Computed values

[HSE06 on r2SCAN geometries] amorphous InGaZnO4 cooled from the melt at 270 K/ps, In atom (neighbours O at 2.03, 2.18, 2.19, 2.20, 2.23 and 2.28 Å; nearest metal Ga at 3.11 Å; 4.41 Å from the defect) at an O vacancy holding one H (charge 0; as H on metal; the missing O was bonded to 2 In and 1 Ga; nearest metals In at 2.0 Å, Zn at 2.2 Å, Zn at 2.6 Å, Zn at 2.7 Å and Ga at 2.9 Å) (remark: a learned potential made the glass; it may ionize in a larger cell): s contribution to the local spin moment in the PAW sphere = 0.004 electrons, spin-up minus spin-down p occupancy of the atom's PAW sphere = 0.002 electrons, net spin of d character in the atom's projector augmented-wave sphere = 0.001 electrons
[ωB97M-V//r2SCAN+rVV10] hydroxylated α-cristobalite SiO2(101) with 4.9 single silanols per nm², etch step (*O)3Si(OH) + HCl(g) + H2O(g) → (*O)3SiCl + H2O(g) + H2O(g) (HCl replacing OH, with H2O as the proton's relay), 1.63 nm² cell (remark: r2SCAN+rVV10 missed its lab check on barriers; a higher saddle may lie on the way; the saddle covers only a later part of the step): activation barrier relative to the adsorbed state = 1.16 eV, relative energy of the transition state, with the separated reactants as zero = 0.08 eV, overall barrier including desorption (largest rise from any state to a later one) = 1.27 eV